Co3Ag2Cu2(11-20) surface (R3m, #160), 5.2 Å thin film; GGA-PBEsol; surface energy γ 1.69 J m-2
ordered In0.625Al0.375Sb (Pm, #6); HSE; theoretical largest E_g near the Fermi energy 0.884 eV; theoretical HOMO-LUMO gap 0.884 eV
L12 Fe3Pt (Pm-3m, #221), substitutional Ni impurity at the Pt site (Ni_Pt), on 1 of 8 sublattice sites; r²SCAN; substitution energy E_sub 0.81 eV
ScIn4GaN6 (P3, #143), neutral antisite Ga on the In sublattice (Ga_In) (site 1 of 2), 36-atom simulation cell, with respect to the elemental phases; SevenNet-l3i5 (machine-learned potential); formation energy -0.98 eV
BSe (boron monoselenide) (Fmm2, #42), two-dimensional structure, N = 4 layers; HISS; E_vac − E_VBM 6.15 eV
LaNb2O6(1 1 0) surface (C2/m, #12), 11.0 Å thin film; PBEsol+DMFT; largest long-lived d-shell local moment in the paramagnetic state 0.135 μB; highest instantaneous on-site magnetic moment of the d electrons 1.408 μB; m*/m_band 1.057
InAl2B2As5(11-20) surface (R3m, #160), 5.7 Å thin film; HSE; theoretical direct band gap 0.962 eV
Mo2SiGe3 (Cm); r²SCAN; cell length a 8.739 Å; unit cell dimension b 3.289 Å; unit-cell edge length c 6.585 Å
BaPd2Al(0 1 0) surface (Pmmn, #59), 10.4 Å thin film; v2-sregTM; density of states within about 0.2 eV of the Fermi energy 0.527 states/eV per atom
Pb7Se6Te (C2/m, #12); PET-OMAD-S (machine-learned potential); volume 29.2 Å^3/atom
AgZnGaS3(0 1 0) surface (Cm, #8), 9.5 Å thin film; LDA; E_vac − E_VBM 5.97 eV
Ba4SSe3 (R-3m); SOGGA; effective mass of electrons 0.41 mₑ
CuAs7PS7Br (P21/c, #14), substitutional Se impurity at the Br site (Se_Br), on 1 of 4 sublattice sites; LDA (remark: doubtful); total spin moment m_s of the cell 0.425 μB; largest local spin magnetic moment μ_spin 0.089 μB
In2Al4N5As (P3m1), Er substituting for In (site 2 of 2), 1 in 8; MS-PBEl (remark: doubtful); total spin moment m_s of the cell 2.875 μB; largest local spin magnetic moment μ_spin 2.753 μB
Ag8Ge (I4/mmm); r²SCAN; cell length a 8.713 Å; unit-cell edge length c 4.101 Å; theoretical density 9.980 g/cm^3; mean distance to the closest neighbouring atom 2.900 Å; shortest interatomic distance d_min 2.899 Å
Zr4GaPN2 (P-6m2), neutral P interstitial, 32-atom cell, from the pure elements; r2SCAN+SOC; formation energy -0.52 eV
AuSn3 (C2, #5), neutral interstitial Au (Au_i), 32-atom supercell, Sn-rich conditions; MACE-MPA-0 (machine-learned potential); formation energy 0.41 eV
Mn5ZnGa2(1 0 0) surface (I4/mmm, #139), 3.8 Å thin film; GGA-PBEsol (remark: doubtful); mean distance to the closest neighbouring atom 2.434 Å; film thickness t from the outermost nuclear positions 3.072 Å; shortest interatomic distance d_min 2.273 Å
BaLaAlS4 (P21/m); r²SCAN; cell length a 6.697 Å; unit cell dimension b 6.716 Å; unit-cell edge length c 8.555 Å
Gd3YO6 (R-3), Pb substituting for Y (site 2 of 2), 1 in 4; HISS; theoretical largest E_g near the Fermi energy 2.853 eV; theoretical HOMO-LUMO gap 1.417 eV; total spin moment m_s of the cell 85 μB; largest local spin magnetic moment μ_spin 6.920 μB
Al5InAs6 (P31m, #157); HISS; effective mass of electrons 0.29 mₑ
MgLaY (I4mm), In substituting for Mg, 1 in 9; r2SCAN+SOC; density of states within about 0.4 eV of the Fermi energy 1.174 states/eV per atom
Ta2WSe2Te4 (P3m1, #156), substitutional Br impurity at the Se site (Br_Se) (site 1 of 2), on 1 of 8 sublattice sites; HSEsol (remark: doubtful: the cells may differ in a second way, such as a distortion that only some of them made, so their differences needn't come from the stated change); density of states within about 0.4 eV of the Fermi energy 0.467 states/eV per atom
A15 trichromium silicide, substitutional Pt impurity at the Si site (Pt_Si), on 1 of 8 sublattice sites; rev-vdW-DF2; density of states within about 0.4 eV of the Fermi energy 0.751 states/eV per atom